First-principles data

Compound	Symmetry	Method	Platinum electric field gradient (V_zz) [×10²¹ V/m²]	Platinum electric field gradient (EFG) asymmetry parameter
Mn2PtGe	P4/mmm	r²SCAN	-12.0	0.27